Computed values

HLE17 gives the point defect Pd_Cu in cubic MgYCu2 (Fm-3m) (doped with 12.5% palladium) a density of states within about 0.4 eV of the Fermi energy of 0.678 states/eV per atom. DFT-r2SCAN gives the point defect Ca_La in orthorhombic La2Ir4GaSi3 (C222) (sublattice concentration 1/6) a density of states within about 0.4 eV of the Fermi energy of 0.491 states/eV per atom. rev-vdW-DF2 gives Mg8HfZr3Pb4 (I4/mmm) a density of states within about 0.4 eV of the Fermi energy of 0.505 states/eV per atom. DFT-HSE06 predicts that the neutral point defect B_i in hexagonal Zr3Ti3Ge2P (P-62m) (27-atom supercell) has a density of states within about 0.4 eV of the Fermi energy of 0.319 states/eV per atom. WC gives Ca2Pt3PdAl4 (P-4m2) a density of states within about 0.4 eV of the Fermi energy of 0.487 states/eV per atom. DFT-PBEsol gives the neutral point defect Zr_i in hexagonal Zr2Ga (P6_3/mmc) (36-atom supercell) a density of states within about 0.4 eV of the Fermi energy of 0.870 states/eV per atom. DFT-HSE06 gives the neutral point defect Va_In in tetragonal Ti3Ir4In (P4/mmm) (32-atom supercell) a density of states within about 0.4 eV of the Fermi energy of 0.382 states/eV per atom. MGGAC predicts that B substituting for C (next to 6 Hf) in Hf2ZrC2N (P3m1) (12.5% B) has a density of states within about 0.4 eV of the Fermi energy of 0.156 states/eV per atom. HSE12s gives the point defect Cd_Ga in cubic Rh7Ga (Fm-3m) (sublattice concentration 1/4) a density of states within about 0.4 eV of the Fermi energy of 0.666 states/eV per atom. DFT-HSE06 predicts that the point defect As_Sn in A15 Ta3Sn (sublattice concentration 1/8) has a density of states within about 0.4 eV of the Fermi energy of 0.709 states/eV per atom. r2SCAN+rVV10 gives Cu substituting for Ni in Heusler LiNi2Ge (Fm-3m) (1 in 16) a density of states within about 0.4 eV of the Fermi energy of 0.551 states/eV per atom. DFT-HSE06 predicts that tetragonal LaW2Si2C (P4/mmm) has a density of states within about 0.4 eV of the Fermi energy of 0.308 states/eV per atom. HSE06+D3(BJ) gives the point defect As_S (site 6 of 8) in trigonal Ta2WVS8 (P3m1) (sublattice concentration 1/24) (remark: doubtful: the cells may be in different spin or electronic states, so their differences needn't come from the stated change) a density of states within about 0.4 eV of the Fermi energy of 0.293 states/eV per atom, a spin polarisation of the electronic states near the Fermi level of -5.15 % and a total magnetic moment per cell of 5.841 μB. DFT-r2SCAN predicts that a neutral N vacancy in Ti6CN2O3 (P-1) (36-atom cell) has a density of states within about 0.4 eV of the Fermi energy of 0.474 states/eV per atom. DFT-PBEsol gives the neutral point defect Mg_Ti in cubic MgTi3C (Pm-3m) (40-atom supercell) a density of states within about 0.4 eV of the Fermi energy of 0.678 states/eV per atom. DFT-PBEsol gives the neutral point defect Va_Nb (site 3 of 3) in rhombohedral Nb7Rh (R-3m) (32-atom supercell) a density of states within about 0.4 eV of the Fermi energy of 0.937 states/eV per atom.